Computed values

CuLi intermetallic (Pm3̄m), on the lattice of PdLi
functional: GW (G0W0 from PBEsol)
average DOS within approximately ±0.2 eV of the Fermi level: 0.312 states/eV per atom
mean magnitude of the group velocity on the Fermi surface: 9.103 10⁵ m/s

Sr₂NiCuSb₂ (strontium nickel copper antimonide) (P6̄m2), -1.2% biaxial strain in the (0001) plane
functional: TASK
average DOS within approximately ±0.2 eV of the Fermi level: 0.441 states/eV per atom